DFT results

TiMoCo2 in Cmmm, no. 65 / DFT-PBEsol / cell volume per atom 12.5 Å³ per atom